Calculated properties

When a Si atom (bonded to 4 F, and to O of the surface) of intact adsorbed SiF4 on hydroxylated monoclinic HfO2(001) surface (7.6 bridging OH/nm²) (θ = 0.95 nm⁻²) is calculated with r2SCAN ΔSCF on r2SCAN+rVV10 geometries (remark: not checked against measurements), the Si 2p3/2 binding energy shift relative to Si bonded to 4 F in gas-phase SiF4 is -3.13 eV, the initial-state Si 2p3/2 chemical shift referenced to Si bonded to 4 F atoms in the free SiF4 molecule is -1.17 eV and the final-state term of ΔBE(Si 2p3/2) vs. gas-phase SiF4 (reference Si bonded to 4 F) is -1.96 eV.

When a Si atom (bonded to 3 C and Cl) of intact adsorbed SiMe3Cl on AlN(0001), with three F for every four top Al atoms (coverage 1.00 per nm²) is calculated with r2SCAN ΔSCF on r2SCAN+rVV10 geometries (remark: not checked against measurements; the slab has an unscreened polarization field; at best metastable, as a reacted form is lower; a bond of the surface opens), the Si 2p3/2 core-level shift with respect to Si bound to 3 C and Cl in gaseous trimethylchlorosilane is 1.09 eV, the ΔBE_initial(Si 2p3/2) vs. Si bonded to 3 C and Cl in gas-phase SiMe3Cl is 2.30 eV and the final-state effect in the Si 2p3/2 core-level binding energy shift with respect to Si coordinated to 3 C and Cl in gas-phase TMCS is -1.21 eV.

We ran PBEsol ΔSCF on r2SCAN+rVV10 geometries on a Si atom (bonded to 2 F and H, and to 3 Ru of the surface) of intact adsorbed SiF2 on Ru(0001)-(1×1)-H with H in all fcc hollows (θ = 0.99 nm⁻²) (remark: not checked against measurements; a bond of the surface opens) and found that its work-function-corrected Si 2p3/2 binding energy shift vs. Si with 2 bonded F neighbours in SiF2 vapour (Φ of the adsorbate-free surface added) is -4.01 eV.

We ran PBEsol ΔSCF on r2SCAN+rVV10 geometries on a Si atom (bonded to 2 H and 2 Cl, and to O of the surface) of intact adsorbed SiH2Cl2 on hydroxylated wurtzite ZnO(0001), with 5.6 bridging OH per nm² (coverage 0.92 per nm²) (remark: not checked against measurements; the slab has an unscreened polarization field; at best metastable, as a reacted form is lower; a bond of the surface opens) and found that its Si 2p3/2 core-level shift relative to Si bonded to 2 H and 2 Cl in gas-phase SiH2Cl2 is -3.61 eV.